Computed values

hexagonal Ca6AgIn (P-6m2, #187) was studied in MACE-MPA-0 (machine-learned potential) (remark: without LO-TO splitting), where its highest zone-center phonon equals 197 cm-1.